GaN(10-10) with one OH on each top Ga and one H on each top N, after 6.1 OH per nm² are replaced by Cl, 0.99 nm² cell; r2SCAN+rVV10; VBM of the upper half of the slab vs. vacuum: -7.07 eV; conduction band minimum of the slab's upper half relative to vacuum: -4.81 eV